## low-density a-InGaZnO$_{4}$ model with ρ = 5.24 g·cm⁻³, 24 Zn atoms, defect-free, quenched sample 1
r²SCAN with semicore states results
remark: such values missed their lab check; a learned potential made the glass
site-averaged absolute value of C_Q for ⁶⁷Zn (all Zn sites): 27.0 MHz
⁶⁷Zn QCC C_Q (mean magnitude over the 3 atoms with oxygen coordination number 3): 51.5 MHz
⁶⁷Zn QCC C_Q (mean magnitude over the 19 atoms with oxygen coordination number 4): 23.9 MHz